Simulation summary

A random mixed crystal of NbₓMn₁₋ₓRh (x = 0.5) [No. 123] was studied in DFT (r2SCAN), where its mean magnitude of m_s(Mn) inside atomic spheres equals 3.93 μB, its mean magnitude of m_s(Nb) inside atomic spheres equals 0.08 μB and its mean magnitude of m_s(Rh) inside atomic spheres equals 0.11 μB. An isolated In impurity in HfNi₄P₂ [No. 136] was studied in DFT (r2SCAN) (remark: it replaces Hf), where its E_sol at the solubility limit equals 1.67 eV and its ΔV equals 3.9 Å³ per solute atom. Within DFT (r2SCAN), the (001) surface of AgCu3F9 [P21/m] (ending in 2 F over Ag) is found to have an outward relaxation of surface F atoms relative to the slab center of -0.10 Å. Within DFT (r2SCAN), the (100) surface of ScNi2 [Fd-3m] (ending in half a plane of Sc over 2 Ni) is found to have an outward relaxation of surface Sc atoms relative to the slab center of -0.17 Å. Within r²SCAN+rVV10 with HSE06 band edges, the C_Bi defect in Al₂BiSb [No. 122] is found to have an ε(1-/0) − E_v of 0.03 eV and an E_c − ε(1-/0) of 1.24 eV. Within r²SCAN+U, the (112̄0) surface plane of LaCrO₃ (lanthanum orthochromite) [No. 167] (terminated by 2 O over O, from the bulk band edges) is found to have an electron affinity (EA) of 2.50 eV. The O_F defect in BaCuSF (barium copper sulfide fluoride) [No. 129] (under the most favorable growth conditions for the defect) was studied in r²SCAN with HSE06 band edges, where its defect formation energy at the valence band maximum (q = 0) equals 1.63 eV and its defect formation energy at the valence band maximum (q = -1) equals 1.75 eV. MnSc₂O₄ (1 1 0) [No. 227] (terminated by a half-occupied layer of O over a half-occupied layer of Sc, a half-occupied layer of O and MnScO₂, from the bulk band edges) was studied in hybrid DFT (HSE06), where its VBM depth below vacuum equals 6.33 eV. The (021) surface of VS [Cmcm] (ending in half a plane of S over half a plane of V, half a plane of S and V, from the bulk band edges) was studied in DFT (r2SCAN), where its electron affinity (EA) equals 3.73 eV. Within r²SCAN with HSE06 band edges, the Tm_Al defect in zinc-blende aluminum monophosphide (under the most favorable growth conditions for the defect) (remark: further charges may be stable) is found to have a defect formation energy at mid-gap of 2.10 eV. Within DFT (r2SCAN), Cu₂MoO₄ (1 1 0) [No. 70] (terminated by O over Cu₂MoO₂) is found to have a surface energy per unit area of 0.27 J m-2. Within r²SCAN+rVV10, the (001) surface of Sn3GeTe4 [P4/mmm] (ending in SnTe over SnTe and GeTe and, on the other side, ending in SnTe over GeTe) is found to have an average surface energy of 0.34 J m-2 and a tensile surface stress averaged over both faces and all in-plane directions of -0.1 N/m. Within DFT (r2SCAN), LuCu₂O₄ (1 0 1) [No. 88] (terminated by O over LuO) is found to have an electron work function of 4.89 eV. Within DFT (r2SCAN), the (10-1) surface of MgTi2O2(PO4)2 [P21/c] (ending in O over O, O, half a plane of P, O, O and Ti) is found to have an outward relaxation of surface O atoms relative to the slab center of 0.29 Å. Within DFT (r2SCAN), the (100) surface of Mn4Al11 [P-1] (ending in Al over Al and 2 Al) is found to have an electron work function of 4.26 eV. The S_O defect in K₃(SeO₄)F [No. 140] (under the most favorable growth conditions for the defect) was studied in r²SCAN with HSE06 band edges (remark: further charges may be stable), where its defect formation energy at mid-gap equals 5.17 eV. The N_S defect in Ag₂CdSnSe₂S₂ [No. 42] was studied in r²SCAN+rVV10 with HSE06 band edges, where its ε(1-/0) − E_v equals 0.09 eV and its E_c − ε(1-/0) equals 0.82 eV. The O_P defect in SrP₃ [No. 12] (8j site at (0.15, 0.25, 0.99), most favorable growth conditions for the defect) was studied in r²SCAN with HSE06 band edges (remark: further charges may be stable), where its defect formation energy at mid-gap equals 2.31 eV. Within DFT (r2SCAN), Ni₃PtSi₄ (0 0 1) [No. 6] (terminated by Si over Ni, Ni, Si and Si and, on the other side, terminated by Si over Pt) is found to have an average surface energy of 1.76 J m-2 and a tensile surface stress averaged over both faces and all in-plane directions of 0.7 N/m. The (120) surface of KLi3PbO4 [P-1] (ending in Li over Li, Li and 3 O, from the bulk band edges) was studied in hybrid DFT (HSE06), where its VBM depth below vacuum equals 5.88 eV. The Y_Hf–Ti_Hf pair in ordered Hf₀.₅Zr₀.₅O₂ [No. 7] (modeled as an ordered alloy) was studied in PBE0 (remark: the host may rearrange around Ti_Hf–Y_Hf(+1)), where its binding energy ((Ti_Hf-Y_Hf)[1+] formed from Ti_Hf[1+] + Y_Hf[0], energy cost of separating the pair) equals 0.34 eV. An isolated As impurity in YNi₂Si [No. 62] was studied in DFT (r2SCAN) (remark: it replaces Si), where its E_sol at the solubility limit equals 1.45 eV and its ΔV equals 2.1 Å³ per solute atom. Within r²SCAN+rVV10, a random alloy of Pb0.257Sr0.743Te [Fm-3m] is found to have a formation enthalpy of -1.63 eV/atom. Within hybrid DFT (HSE06), a random mixed crystal of ZnTe₁₋ₓSₓ (x = 0.756) [No. 216] is found to have a calculated bandgap energy of 2.43 eV. Within hybrid DFT (HSE06), the Si_Al–C_Al pair in alpha-aluminium oxide [No. 167] is found to have an ε(2+/3+) − E_v of 0.08 eV, an E_c − ε(2+/3+) of 8.03 eV, an ε(1+/2+) − E_v of 4.38 eV, an E_c − ε(1+/2+) of 3.72 eV, an ε(0/1+) − E_v of 4.73 eV and an E_c − ε(0/1+) of 3.38 eV. Within hybrid DFT (HSE06), Sr₂SnGeTe₄ (1 0 1̄) [No. 10] (terminated by SrGeTe₂ over Te, from the bulk band edges) is found to have a VBM depth below vacuum of 4.58 eV. The Sn_Bi defect in AgBi₂InS₅ [No. 36] (4a site, fractional coordinates 0, 0.35, 0.28, growth limit where the defect forms most readily) was studied in r²SCAN with HSE06 band edges (remark: further charges may be stable), where its defect formation energy at mid-gap equals 0.16 eV. The (110) surface of HgZn3Te4 [Pmn21] (ending in ZnTe over Te, from the bulk band edges) was studied in hybrid DFT (HSE06), where its electron affinity (EA) equals 3.80 eV. Within r²SCAN+rVV10, electron self-trapping in C₉H₅N₃ [No. 14] (remark: the carrier may be free) is found to have a self-trapping energy of 0.09 eV, a level depth from the CBM (E_CBM − E) of 0.24 eV and a distortion energy E_dist of 0.15 eV. F vacancy in Na4AgF5 [Immm] (site 4j at 0.5 0 0.11) was studied in r²SCAN with HSE06 band edges (remark: further charges may be stable), where its PL FWHM (300 K, hole capture, initial charge 0) equals 0.67 eV. YIn(BO₃)₂ (011̄2) [No. 148] (terminated by a half-occupied layer of O over a half-occupied layer of B₂O₂, a half-occupied layer of O and YIn) was studied in DFT (r2SCAN), where its offset of occupied surface levels above the VB edge equals 0.59 eV, its energy of the lowest unoccupied surface state below the CBM equals 0.17 eV and its mean in-plane tensile surface stress equals 0.8 N/m. Tm on Ag's site in Ag2Ga2TeS3 [C2] was studied in hybrid DFT (HSE06) (remark: further charges may be stable; 4f levels left out), where its ε(0/2+) − E_v equals 1.52 eV and its E_c − ε(0/2+) equals 0.39 eV.